Calculated properties

Task: estimate the r²SCAN result for Ca2 Ni1 Pd3 Sn4 [#115].
Answer: minimum nickel–tin bond distance d_min 2.59 angstrom, minimum palladium–tin bond distance d_min 2.59 angstrom and minimum calcium–tin bond distance d_min 3.42 angstrom

Task: estimate the r²SCAN result for Na3 Rh3 S8 Ti1 [#166].
Answer: minimum rhodium–sulfur bond distance d_min 2.38 angstrom, minimum titanium–sulfur bond distance d_min 2.45 angstrom and minimum sodium–sulfur bond distance d_min 2.84 angstrom